First-principles data

- MgGe(PO4)2 (space group C2/m), (11-2) surface, ending in 2 O over PO2, from the bulk band edges: r2SCAN meta-GGA conduction band minimum below the vacuum level 3.9 eV